Calculated properties

formula  case  theory  remark  result
O vacancy near the SiO₂ interface on the polar faces of 4H-SiC (model 3)  a-SiO₂, 3.8 Å from interface 1 with the Si-terminated (0001) face of 4H-SiC, 2-Si-bonded site  DFT-r2SCAN  one site in one model; a metastable level in HSE06; includes a wider rearrangement of the stack; the carrier is trapped on other atoms nearby; its rebonding leaves an atom further out short of a bond; not converged with the cell's size; the same calculation in HSE06 missed its lab check  +2/+1 CTL referenced to the 4H-SiC VBM 1.21 eV
C interstitial near the Al₂O₃/4H-SiC(0001) interface  4.0 Å deep in amorphous Al₂O₃, counted from interface 2 (C face (0001̄) of 4H-SiC), coordinated by 1 Al and 2 O at charge +2, by 5 Al at charge -4  TASK  one site in one model; one charge is only metastable; the glass itself may hold the carrier; includes a wider rearrangement of the stack; not converged with the cell's size; its depth differs with its charge; the same calculation in HSE06 missed its lab check  0/-1 CTL referenced to the 4H-SiC VBM 3.25 eV